crystal; symmetry; case; method; remark; result
ordered W0.25Mo0.75N; C2/m; -; PBE; -; θD from elastic constants 697.8 K
In6NAs5; P3m1; -; MACE-MPA-0 (machine-learned potential); -; min. optical phonon freq. at Γ (imag. as negative) 25.45 cm⁻¹
alpha-quartz SiO2; P3221; (0001) biaxial strain, ε = +1%; PBEsol+D3(BJ); -; "strain energy per atom 0.644 meV atom⁻¹; mean in-plane stress σ∥ (positive = tensile) 0.827 GPa"
ZrHf3Si4; Pmm2; -; LDA; -; "crystallographic density Dx 9.134 g/cc; mean NN distance 2.698 Å; cell length a 3.833 Å; b-axis length 7.609 Å; length of lattice vector c 4.606 Å; avg. 1NN shell distance (Hf site) 2.885 Å"
WS3; P6/mmm; -; LDA; doubtful: it includes the strain energy of another functional's geometry; formation energy -0.14 eV atom⁻¹
Ni3Ba2ScO7; Pmmm; at 8 GPa; r2SCAN; -; "DOS near EF (about ±0.4 eV) 0.277 states/eV per atom; spin polarisation in the vicinity of the Fermi level -29.69 %; maximum spin magnetic moment on a single atom 1.089 μ_B"
YIn2ScN4; P3m1; -; PBEsol; without LO-TO splitting; highest Γ-point phonon frequency 625 cm⁻¹
double perovskite FeCrBi2O6; -; -; vdW-DF-cx; not the ground state; magnetic moment per atom 0.75 μ_B/atom
GaB5N3P3; P3m1; -; rev-vdW-DF2; -; "crystallographic density Dx 3.215 g/cc; mean NN distance 1.781 Å; cell length a 2.982 Å; length of lattice vector c 17.34 Å; average Ga-site bond length (3 nearest neighbors) 1.964 Å"
Cd6SeS2Te3; P31m; -; PET-OMat-S (machine-learned potential); -; formation energy -0.52 eV atom⁻¹
TaZrBa2O6; P4/mmm; -2% uniaxial strain parallel to [100]; PBE; -; average volume per atom 14.4 Å3/atom
OsPSb; Pmn21; -; PBEsol; -; computed lowest direct bandgap 0.945 eV
ordered Hf0.25Ti0.75O2; C2/m; -; PBEsol; doubtful; electron effective mass 0.91 mₑ
body-centered cubic Pd; -; -; PBEsol; doubtful: it includes the strain energy of another functional's geometry; structural energy difference ΔE relative to the hcp phase 23.14 meV atom⁻¹
GaSbTe3; Cm; at 1 GPa; PBE+D3(BJ); -; DOS near EF (about ±0.2 eV) 0.361 states/eV per atom
GeSb2S2Te2; R3m; (0001) biaxial strain, ε = +3%; r2SCAN+rVV10; without LO-TO splitting; highest Γ-point phonon frequency 226 cm⁻¹